* Al4Ni3Pt (P4/mmm, No. 123): DFT-PBEsol E_f -0.74 eV atom⁻¹
* TiZrHf4N4 (Pm, No. 6): DFT-PBE E_f -1.57 eV atom⁻¹